First-principles data

Sc₂ZrZnN (space group P4/mmm) was studied in GGA-PBEsol, where its elastic constant C33 equals 311.4 GPa, its elastic constant C44 equals 83.11 GPa, its Drude plasma energy (mean over directions) equals 3.184 eV, its Drude plasma energy (in the basal plane) equals 2.729 eV, its Drude plasma energy (along c) equals 3.938 eV and its resistivity times mean free path, ρλ (mean over directions) equals 20.33 10⁻¹⁶ Ω m².